DFT results

PBEsol ΔSCF on r²SCAN geometries run on 2H-aluminum nitride, boron–sulfur defect pair (B_{Al}–S_{N}), charge -1, atom: S with 3 Al at 2.17 to 2.20 Å and 1 B at 2.72 Å, part of the defect (remark: such values missed their lab check, which had only other elements) finished: S 2p XPS chemical shift vs. S on the N site (q = +1) = -1.84 eV
HSE06 ΔSCF on r²SCAN geometries run on zinc blende ZnS, sulfur on the zinc site, charge 0, atom: S with 3 S at 2.23 to 2.57 Å, part of the defect (remark: such values missed their lab check, which had only other elements) finished: S 2p core-level shift relative to the perfect crystal = 1.42 eV